{"compound": "Sr₂CoGe", "space_group": "R3m", "system": "uniaxial strain ε = +1% along [0001]", "method": "DFT-HSE06", "theoretical band gap [eV]": 0.00}
{"compound": "face-centered cubic Ar", "system": "pressure: 6 GPa", "method": "DD-r2SCANH", "theoretical band gap [eV]": 14.25, "observed": "Ar (fcc, Fm-3m) at ambient pressure: band gap 14.2 eV"}
{"compound": "BaGeAs₂O₈", "space_group": "C2/m", "system": "-1.6% (001) biaxial strain", "method": "DFT-HSE06", "theoretical band gap [eV]": 5.12}
{"compound": "ScSb₃Se₄Te₂", "space_group": "Cm", "system": "uniaxially strained by -3% along [010], zero transverse strain", "method": "DFT (LDA)", "theoretical band gap [eV]": 0.43}